DFT results

| Crystal | Symmetry | Case | Method | Remark | Result | experimental value |
|---|---|---|---|---|---|---|
| TiRu₂Ge | - | (110) film, with a thickness of about 8 Å | MS-PBEl | - | density of states within about 0.2 eV of the Fermi level 0.484 states/eV per atom | - |
| InSb₂Se₃ | P3̄m1 | Pb(Sb) (3-fold site), 1 in every 12 substituted | LDA | doubtful: it includes the strain energy of another functional's geometry | substitution energy 0.28 eV | - |
| BaYF₅ | P4/mmm | - | TASK | - | theoretical widest gap near the Fermi level 8.841 eV; theoretical gap between filled and empty levels 8.841 eV | - |
| Pd2Si | Fm-3m | (111) surface, 13.1 Å film | PBEsol | - | work function 4.53 eV | Pd2Si (P-62m): work function 5.1 eV |
| Pb₆CdTe₇ | I4/mmm | - | PBEsol | - | theoretical widest gap near the Fermi level 0.437 eV; theoretical gap between filled and empty levels 0.437 eV | - |
| Cu3Ga3Se2Te4 | Cc | neutral Ga vacancy (next to 3 Se and 1 Te), 24-atom cell, from the pure elements | r2SCAN | - | formation energy 2.16 eV | - |
| Co2PtNi4 | Imm2 | (100) surface, 6.3 Å film | WC | - | magnetic moment 1.00 μB per atom | - |
| Ta₂O₅ (tantalum(V) oxide) | Pmmn | Al(Ta), 12.5% Al doping | HSE06 | doubtful: the moment doesn't fit the electron count, so bands are partly filled on this k-mesh | theoretical widest gap near the Fermi level 2.059 eV; theoretical gap between filled and empty levels 0.000 eV; net spin moment of the cell 1.499 μB; largest spin moment on one atom 1.047 μB | undoped Ta2O5 (phase not stated): band gap 3.9 eV |
| Na₂TlPO₄ | I4̄2m | - | LDA | - | theoretical smallest direct gap 3.334 eV | - |
| CoMn₂S₄ | C2/m | - | PBEsol | not the ground state | volume 13.0 Å³ per atom | - |
| Pb5S2Se2Te | Cm | - | HSE06 | - | theoretical widest gap near the Fermi level 0.846 eV; theoretical gap between filled and empty levels 0.846 eV | - |
| RbK₂NbO₄ | I4̄2m | (1 0 0) slab, 8.9 Å thick | HSE06 | - | ionization energy 6.13 eV | - |
| BaSrSI₂ | P1 | - | vdW-DF-cx | doubtful: it includes the strain energy of another functional's geometry | energy of mixing from Sr2SI2 and Ba2SI2 in the R-3m structure 5.762 meV/atom | - |
| tavorite-type LiCoSO₄F | - | Mn(Co) (site 1 of 2), 1 in every 4 substituted | r2SCAN | - | net spin moment of the cell 14 μB; largest spin moment on one atom 4.369 μB | - |
| Li₁₄MnCuO₉ | P3 | V(Li)[0] (site 3 of 6), 25-atom simulation cell | HSE06 | - | density of states within about 0.4 eV of the Fermi level 0.055 states/eV per atom; spin polarisation near the Fermi level 63.63 %; net spin moment of the cell 3 μB; largest spin moment on one atom 2.569 μB | - |
| Bi3As5Se12 | Pm | - | mTASK | - | electron effective mass 0.29 electron masses | - |
| Ag₂SnSe₂Te | Cmc2₁ | - | PBEsol | - | lowest optical phonon at the zone centre (negative if imaginary) 20.33 cm⁻¹ | - |
| ThSe₂Cl₂ | C2/m | sheet, 3 layers thick | MGGAC | - | electron affinity 4.36 eV | - |
| Au8Zn2Sn | C2/m | - | r2SCAN | - | lattice constant a 14.87 Å; lattice constant b 4.013 Å; lattice constant c 6.727 Å; density 15.65 g/cm³; mean distance to the nearest neighbour 2.704 Å; β of the conventional cell 105.3 ° | - |
| corundum-type indium sesquioxide | R3̄c | Se(O), 1 in every 24 substituted | HSEsol | - | theoretical widest gap near the Fermi level 1.678 eV; theoretical gap between filled and empty levels 1.678 eV | undoped In2O3 (corundum type, R-3c): band gap 3.0 eV (approximate) |
| Hf4CuP | P4/mcc | (101) surface, 8.1 Å film | r2SCAN | - | mean distance to the nearest neighbour 2.638 Å; distance between the film's outermost nuclei 6.520 Å; shortest distance between two atoms 2.540 Å | - |
| ordered Sn₀.₁₂₅Ge₀.₇₅Si₀.₁₂₅ | Cm | V(Sn)[0] (next to 2 Ge and 2 Si), 32-atom host supercell, chemical potentials taken from the elemental phases | optB88-vdW | doubtful: it includes the strain energy of another functional's geometry | formation energy 2.05 eV | - |
| Cs₂AgCoI₄Cl₂ | C2/m | - | r2SCAN | doubtful | electron effective mass 1.56 electron masses | - |
| ordered MgSn₀.₅Si₀.₅N₂ | P2₁ | V(N)[0] (site 1 of 4), 32-atom simulation cell | r2SCAN | - | net spin moment of the cell 1 μB; largest spin moment on one atom 0.098 μB | - |